Simulation summary

Calculations on CaRuO5 (P21/c) with r2SCAN yield a total magnetic moment per atom of 0.00 μ_B/atom.
With r2SCAN, we obtain for AgGaAl2 (R-3m) a total magnetic moment per atom of 0.00 μ_B/atom.
With r2SCAN, we obtain for Mn2Hf3MoN3 (P4/nmm) (remark: the magnetic order is undecided) a total magnetic moment per atom of 0.10 μ_B/atom.
With HSE06, we obtain for Ca4V3O7 (R-3) a total magnetic moment per atom of 0.00 μ_B/atom.
Calculations on Be2GeON2 (I-4m2) with r2SCAN yield a total magnetic moment per atom of 0.00 μ_B/atom.
With r2SCAN, we obtain for La2MgGeO6 (P-1) a total magnetic moment per atom of 0.00 μ_B/atom.
With r2SCAN, we obtain for Co3C2 (P63/mmc) (remark: the magnetic order is undecided) a total magnetic moment per atom of 0.00 μ_B/atom.
Calculations on V9InSn2 (P-3c1) with PBEsol yield a total magnetic moment per atom of 0.00 μ_B/atom.
Calculations on Fe4NiRh (P4/mmm) with r2SCAN yield a total magnetic moment per atom of 2.27 μ_B/atom.
Calculations on Bi6FeNb3O18 (P1) with HSE06 yield a total magnetic moment per atom of 0.00 μ_B/atom.
Calculations on GeTaN3 (I-4m2) with r2SCAN (remark: the magnetic order is undecided) yield a total magnetic moment per atom of 0.04 μ_B/atom.
Calculations on MnCoGe (P6_3mc) with r2SCAN (remark: the magnetic order is undecided) yield a total magnetic moment per atom of 0.00 μ_B/atom. In the lab, MnCoGe (TiNiSi type, Pnma) shows a saturation moment per atom of 1.38 μB (approximate).